According to rev-vdW-DF2, Al(C2H5)Cl* dissociation to Al(C2H5)* + Cl* on the (110) face of the γ phase of TiAl, Al-terminated has a d_TS(Al-Cl), breaking bond of 3.42 Å, an absolute value of the transition-state imaginary frequency, frozen slab of 40 cm-1, a net atomic Bader charges summed over the adsorbate in the transition state of -0.88 e and a ZPVE correction to the forward barrier height of 0.00 eV.
According to RPBE//rev-vdW-DF2, the reaction Ta((CH3)3CN)(N(CH3)2)2(NH3)* → Ta((CH3)3CN)(N(CH3)2)2(NH2)* + H* on N-terminated ε-TaN(10-11) (remark: this method puts whole depositions too far uphill) has a reaction energy at infinite separation of the adsorbed species of -0.22 eV.
According to PBEsol ΔSCF on HSE06 geometries, a Si atom (bonded to 3 Si at 2.35 to 2.36 Å and 1 Ge at 2.38 Å; 8.7 Å into the Si0.75Ge0.25 from the interface) in a stack of nitrided SiO2 on Si0.75Ge0.25(110) strained to Si (remark: atoms' shifts narrowly missed their lab check; one small model of the interface; the frozen core made Si's shifts 12% too large in test molecules) has a core-level shift (CLS) of Si 2p from its mean binding energy at interior sites of the Si0.75Ge0.25 of 0.03 eV, an initial-state Si 2p binding-energy shift with respect to the average line position in the Si0.75Ge0.25 interior of 0.02 eV and a final-state contribution to the Si 2p core-level shift relative to the mean line inside the Si0.75Ge0.25 of 0.01 eV.
According to r2SCAN-D4/SMD//B3LYP-D4, silicon–hydrogen bond cleavage by the HF2⁻ ion in water for silicon modeled as a SiH(SiH3)2-H cluster (no further explicit waters, etchant at 1 mol/L, associative path) (remark: this method missed its lab check; the change with temperature is unreliable; with so few waters the separated reactants lie too high, so the etchant seems too reactive) has a decadic logarithm of the Eyring–Polanyi rate per bond in s⁻¹ at 80 °C with etchant at 1 mol dm⁻³ of 0.3.
At the LDA level, a 5-layer stack of WSe2 in AbA BcB AbA CaC AcA stacking (sites lettered from the bottom, anions in capitals) (remark: not checked against measurements) shows an interlayer gap d between layers 1 and 2 from the bottom, measured between facing atomic planes of 3.079 Å, an interlayer gap d between layers 2 and 3 from the bottom, measured between facing atomic planes of 3.086 Å, an interlayer gap d between layers 3 and 4 from the bottom, measured between facing atomic planes of 3.089 Å and an interlayer gap d between layers 4 and 5 from the bottom, measured between facing atomic planes of 3.065 Å.
At the optB88-vdW//rev-vdW-DF2 level, the CH2C(CH)OH/Ru(10-15) adsorption system (remark: the same calculation in rev-vdW-DF2 missed its lab check) shows a formation energy relative to CH4(g), H2O(g) and H2(g) of 2.31 eV.
According to r²SCAN, a-SiO2 (low density) containing one interstitial Mg atom (+2 charge state, average over supercells) (remark: the glass is a bond-switching model) has a Bader charge of Mg at the migration saddle point of 1.80 e, a total magnetic moment at the transition state of migration of 0 Bohr magnetons, a shortest interatomic distance to Mg at the migration transition state of 1.99 Å and an elastic strain energy of the glass network at the migration transition state of 2.17 eV.
According to transition-state theory on HSE06-D3(BJ)//r2SCAN+rVV10, the reaction SnH2* → SnH* + H* (decomposition of an adsorbed fragment; the group's H moves to a surface Si atom that is two bonds from its site) bridging the two atoms of one dimer (Si and Si) on otherwise bare Si(001)-(2×1) (A = 2.36 nm² per surface cell) (remark: r2SCAN+rVV10 missed its lab check on barriers; the path was followed in a higher electronic state) has a log10 of the rate constant in s⁻¹ at 400 °C of 8.5, a log10 of the rate constant in s⁻¹ at 600 °C of 9.5, a log10 of the rate constant in s⁻¹ at 800 °C of 10.1 and a log10 of the rate constant in s⁻¹ at 1000 °C of 10.5.